Computed values

Compound  Symmetry  System  Functional  Remark  Result
Mo1 Te8 Ti1 W2  P1  neutral Te-on-W antisite, 24-atom cell  SOGGA  -  N(E) within ~0.4 eV of E_F 0.634 states/eV per atom
Bi4 Se1 Te5  C2/m  (010) face, 8.7 Å film  LDA  -  CBM depth below vacuum 4.9 eV
Sb1 Si1 Te2 Y4  P2/m  neutral Si-on-Te antisite (site 1 of 2), 32-atom cell  PBEsol  -  N(E) within ~0.4 eV of E_F 0.227 states/eV per atom
ScInAl  -  (11-20) film, about 14 Å thick, with Cd for the outermost Al  r2SCAN  -  WF 4.4 eV
K1 S3 Tl1  Cc  N substitutional on S (next to 2 S), 1 in 18  PET-OMat-S (machine-learned potential)  -  substitution energy 1.9 eV
Ba1 Cr2 O8 Zn1  R-3  -  DD-r2SCANH  -  computed largest energy gap near the Fermi level 5.435 eV; computed E_gap (HOMO-LUMO) 5.435 eV
bixbyite In2O3  Ia-3  Rh substituting for In (site 1 of 2), 1 in 16  PBE0  -  computed E_gap (HOMO-LUMO) 2.547 eV
TiMoMn4  F-43m  Nb substituting for Ti, 1 in 4  LDA  -  N(E) within ~0.4 eV of E_F 1.456 states/eV per atom
Ir3 Sn2 Ti2  R3m  (11-20) face, 8.8 Å film  BEEF-vdW  -  N(E) within ~0.2 eV of E_F 0.545 states/eV per atom
Ag5 Au1  P4/mmm  (110) face, 6.1 Å film  HISS  doubtful  WF 4.3 eV
Fe1 Zn2  Cmcm  (001) face, 10.5 Å film  HISS  doubtful: it includes the strain energy of another functional's geometry  surface energy σ 1.1 J/m2
zinc dibromide  I-42d  -  HSE12  -  computed E_g (direct) 5.016 eV
tetradymite Bi2Te2S  -  As substitutional on Te, 1 in 14  rVV10  -  computed E_gap (HOMO-LUMO) 0.000 eV
Co5Si  P4/mmm  (101) surface, 9.9 Å film  HSE06  doubtful: the cells may be in different spin or electronic states, so their differences needn't come from the stated change  magnetic moment 1.4 μB/atom
Pd5 Sc1 Zn4  P4/mmm  (110) face, 4.5 Å film  AM05  -  computed band-gap energy 0.0 eV
Co2 Ni4 Pt1  Imm2  -  EAM (force field)  -  bulk modulus B_0 186 GPa
M-yttrium tantalate  -  Ge substitutional on Ta, 1 in 4  optPBE-vdW  -  total magnetic moment per cell 1 Bohr magnetons; max. atomic spin moment m_s 0.146 Bohr magnetons
Cl6 La1 Rb3  R-3  neutral La-on-Rb antisite (site 2 of 2), 30-atom cell, from the pure elements  r2SCAN  doubtful: it includes the strain energy of another functional's geometry  defect formation energy 1.7 eV
pyrite-type rhodium dioxide  -  (110) face, 6.8 Å film  HSE06  -  WF 6.1 eV
LaPdIn4  Cmcm  (110) surface, 8.8 Å film  HISS  -  N(E) within ~0.2 eV of E_F 0.522 states/eV per atom
Ca3 In4 Ni4  -  thin (001)-oriented layer, about 8 Å thick (on the ordered crystal's own axes), with Ga for the outermost In  LDA  -  WF 4.0 eV
Cu7 Ni1 Zn4  P-1  neutral Zn-site vacancy (site 2 of 2), 24-atom cell, from the pure elements  r2SCAN+rVV10  -  defect formation energy 1.4 eV
N5 O2 Zr5  C2/m  neutral Zr-site vacancy (next to 5 N and 1 O), 36-atom cell  HSE06  doubtful: the average over energy may be far from the value at the Fermi level itself, and can even change the other way  N(E) within ~0.4 eV of E_F 0.080 states/eV per atom
La3MnGaSe7  P63  -  HSE03  not the ground state  computed largest energy gap near the Fermi level 2.161 eV; computed E_gap (HOMO-LUMO) 2.161 eV; max. atomic spin moment m_s 4.513 Bohr magnetons